crystal, case, theory, remark, result
gaseous GeH(OH), name: hydrido(hydroxo)germanium, binary-encounter-Bethe (BEB) theory on G0W0 levels//ωB97X-D3(BJ), not checked against measurements, total electron-impact ionization cross section at 10 eV 0.123 Å²; total electron-impact ionization cross section at 12 eV 0.525 Å²; total electron-impact ionization cross section at 15 eV 1.34 Å²; total electron-impact ionization cross section at 20 eV 2.75 Å²; total electron-impact ionization cross section at 30 eV 4.58 Å²; total electron-impact ionization cross section at 50 eV 5.91 Å²
gaseous TaOBr2, name: dibromooxotantalum, binary-encounter-Bethe (BEB) theory on G0W0 levels//ωB97X-D3(BJ), not checked against measurements, total electron-impact ionization cross section at 10 eV 0.0841 Å²; total electron-impact ionization cross section at 12 eV 0.418 Å²; total electron-impact ionization cross section at 15 eV 2.66 Å²; total electron-impact ionization cross section at 20 eV 6.24 Å²; total electron-impact ionization cross section at 30 eV 10.5 Å²; total electron-impact ionization cross section at 50 eV 13.6 Å²
gaseous La(SH)3, name: tris(sulfanyl)lanthanum, binary-encounter-Bethe (BEB) theory on G0W0 levels//ωB97X-D3(BJ), not checked against measurements, total electron-impact ionization cross section at 10 eV 0.227 Å²; total electron-impact ionization cross section at 12 eV 2.41 Å²; total electron-impact ionization cross section at 15 eV 5.76 Å²; total electron-impact ionization cross section at 20 eV 10.4 Å²; total electron-impact ionization cross section at 30 eV 15.8 Å²; total electron-impact ionization cross section at 50 eV 19.2 Å²
gaseous Ti(OtBu)4, name: tetrakis(tert-butoxo)titanium, binary-encounter-Bethe (BEB) theory on Hartree-Fock orbitals with an ωB97M-V threshold, not checked against measurements, total electron-impact ionization cross section at 10 eV 0.108 Å²; total electron-impact ionization cross section at 12 eV 0.492 Å²; total electron-impact ionization cross section at 15 eV 3.40 Å²; total electron-impact ionization cross section at 20 eV 13.7 Å²; total electron-impact ionization cross section at 30 eV 30.3 Å²; total electron-impact ionization cross section at 50 eV 45.2 Å²
gaseous CHBrI2, name: bromodiiodomethane, binary-encounter-Bethe (BEB) theory on G0W0 levels//ωB97X-D3(BJ), not checked against measurements, total electron-impact ionization cross section at 10 eV 0.120 Å²; total electron-impact ionization cross section at 12 eV 1.87 Å²; total electron-impact ionization cross section at 15 eV 4.97 Å²; total electron-impact ionization cross section at 20 eV 9.36 Å²; total electron-impact ionization cross section at 30 eV 14.5 Å²; total electron-impact ionization cross section at 50 eV 17.5 Å²
gaseous PdCl2(cod), "name: dichloro(1,5-cyclooctadiene)palladium", binary-encounter-Bethe (BEB) theory on Hartree-Fock orbitals with an ωB97M-V threshold, not checked against measurements, total electron-impact ionization cross section at 10 eV 0.325 Å²; total electron-impact ionization cross section at 12 eV 1.67 Å²; total electron-impact ionization cross section at 15 eV 4.55 Å²; total electron-impact ionization cross section at 20 eV 10.5 Å²; total electron-impact ionization cross section at 30 eV 19.4 Å²; total electron-impact ionization cross section at 50 eV 27.3 Å²
gaseous HfCpCl3, name: trichloro(cyclopentadienyl)hafnium, binary-encounter-Bethe (BEB) theory on G0W0 levels//ωB97X-D3(BJ), not checked against measurements, total electron-impact ionization cross section at 10 eV 0.00988 Å²; total electron-impact ionization cross section at 12 eV 0.708 Å²; total electron-impact ionization cross section at 15 eV 4.01 Å²; total electron-impact ionization cross section at 20 eV 10.1 Å²; total electron-impact ionization cross section at 30 eV 18.3 Å²; total electron-impact ionization cross section at 50 eV 24.6 Å²
gaseous CrS3, name: chromium trisulfide, binary-encounter-Bethe (BEB) theory on Hartree-Fock orbitals with an ωB97M-V threshold, "not checked against measurements; its ionization threshold is unsure; Hartree-Fock's electronic state differs from DFT's, so it's rougher; spin-contaminated", total electron-impact ionization cross section at 10 eV 0.0675 Å²
gaseous WS2, name: tungsten disulfide, binary-encounter-Bethe (BEB) theory on G0W0 levels//ωB97X-D3(BJ), not checked against measurements; a ground state's spin is unsure, total electron-impact ionization cross section at 10 eV 0.361 Å²; total electron-impact ionization cross section at 12 eV 1.68 Å²; total electron-impact ionization cross section at 15 eV 4.43 Å²; total electron-impact ionization cross section at 20 eV 7.83 Å²; total electron-impact ionization cross section at 30 eV 11.8 Å²; total electron-impact ionization cross section at 50 eV 14.0 Å²
gaseous In(hmds), name: (bis(trimethylsilyl)amido)indium, binary-encounter-Bethe (BEB) theory on G0W0 levels//ωB97X-D3(BJ), not checked against measurements, total electron-impact ionization cross section at 10 eV 0.607 Å²; total electron-impact ionization cross section at 12 eV 2.01 Å²; total electron-impact ionization cross section at 15 eV 5.75 Å²; total electron-impact ionization cross section at 20 eV 13.7 Å²; total electron-impact ionization cross section at 30 eV 24.2 Å²; total electron-impact ionization cross section at 50 eV 32.2 Å²
gaseous As(OH)(OiPr)2, name: hydroxydiisopropoxyarsine, binary-encounter-Bethe (BEB) theory on G0W0 levels//ωB97X-D3(BJ), not checked against measurements, total electron-impact ionization cross section at 10 eV 0.00709 Å²; total electron-impact ionization cross section at 12 eV 0.505 Å²; total electron-impact ionization cross section at 15 eV 2.70 Å²; total electron-impact ionization cross section at 20 eV 8.30 Å²; total electron-impact ionization cross section at 30 eV 16.8 Å²; total electron-impact ionization cross section at 50 eV 24.2 Å²
gaseous MoEtCl3, name: trichloro(ethyl)molybdenum, binary-encounter-Bethe (BEB) theory on G0W0 levels//ωB97X-D3(BJ), not checked against measurements, total electron-impact ionization cross section at 10 eV 0.171 Å²; total electron-impact ionization cross section at 12 eV 0.613 Å²; total electron-impact ionization cross section at 15 eV 3.26 Å²; total electron-impact ionization cross section at 20 eV 8.52 Å²; total electron-impact ionization cross section at 30 eV 15.4 Å²; total electron-impact ionization cross section at 50 eV 20.6 Å²